With hybrid DFT (HSE06), we obtain for Sn on Hf's site next to Ta on Hf's site in monoclinic HfO2 (P21/c) (charge 0, spin 1/2, about C1 symmetry, nucleus: O with 1 Ta at 2.10 Å, 2 Hf at 2.14 to 2.23 Å and 1 Sn at 2.41 Å, 2.41 Å from the atom with the most spin) (remark: this charge is never the stable one; the sign means little, as η is near 1) an oxygen-17 quadrupole coupling constant (QCC) of 0.89 MHz and a η of 0.95.